Calculated properties

crystal & symmetry & case & theory & heat of formation [eV atom⁻¹] & experiment \\
\hline
CsKIn2Sb8 & Pmn21 & - & r²SCAN+rVV10 & -0.30 & - \\
Ga3SiAs3 & R3, no. 146 & nonmagnetic calculation & DFT-r2SCAN & -0.35 & - \\
AgCd3 & Pm-3m, no. 221 & - & DFT-r2SCAN & -0.01 & AgCd3 (P63/mmc): formation enthalpy = -20.6 kJ/mol (298 K) \\
NZP (NZP) & - & - & r²SCAN+rVV10 & -2.97 & - \\
AgFeV2O7 & P-1, no. 2 & - & r²SCAN+U & -1.93 & - \\
cesium germanium trichloride (CsGeCl3) & I-43m, no. 217 & - & r²SCAN+rVV10 & -1.60 & - \\
CsTiBO4 & F-43m & - & DFT-r2SCAN & -2.80 & - \\
MgVSiO4 & Imma & - & r²SCAN+U & -2.85 & - \\
cadmium orthovanadate (Cd3V2O8) & P21/c, no. 14 & - & DFT-r2SCAN & -2.01 & - \\
NaMo3N4 & R3m, no. 160 & - & DFT-PBEsol & -0.62 & - \\
ScZrCu2 & Fm-3m, no. 225 & - & DFT-r2SCAN & -0.17 & - \\
BaGe2PN5 & P212121, no. 19 & - & r²SCAN+rVV10 & -0.67 & - \\
Ag3SF2 & Immm, no. 71 & - & DFT-r2SCAN & -0.84 & - \\
LiZr2ON2 & I4/mmm, no. 139 & - & DFT-r2SCAN & -2.20 & - \\
thallium niobate (TlNbO3) & R3m, no. 160 & - & r²SCAN+rVV10 & -2.32 & - \\
ordered CaZr0.25Ti0.75SiO5 & P-1, no. 2 & - & PBE0 & -3.22 & - \\